Simulation summary

YRu₂P₂ (No. 139) / r2SCAN / room-temperature resistivity: 21.4 μΩ-cm
NbW₃CN₃ (No. 25) / r2SCAN / D(E) averaged from about 0.2 eV below to about 0.2 eV above E_F: 0.381 states/eV per atom
VZr₂S₃Se₃ (No. 156) / rVV10 / atomic volume: 22.9 Å^3/atom
GeSi7 (Cm) / LC-ωPBE / lowest zone-center optical phonon frequency (negative if imaginary): 111.4 cm-1
ScGaSb2Te6 (R3m) / optB86b-vdW (remark: doubtful: it includes the strain energy of another functional's geometry) / formation enthalpy: -0.39 eV per atom
CoCuAl4 (R-3m) / optB86b-vdW / formation enthalpy: -0.27 eV per atom
Sc₄Zr₂ZnGaC₂ (No. 139) / PET-MAD-S 1.6 (machine-learned potential) / Debye temperature from elastic constants: 538.1 K
LuCuSi (No. 186), (0001)-plane biaxial strain: +2% / PBEsol (remark: without LO-TO splitting) / highest-frequency Γ mode without LO–TO splitting: 306 cm-1